Computed values

Calculations on KSbOSe (space group Cc, monoclinic) with r2SCAN+rVV10 yield a mean Bader charge (K) of 0.83 e, a mean Bader charge (Sb) of 1.45 e, a mean Bader charge (O) of -1.29 e and a mean Bader charge (Se) of -0.99 e.
Calculations on Co10AlB3 (space group Fm-3m) with r2SCAN yield a magnetisation of 1.06 T and a spin polarisation at Fermi level of -68 %.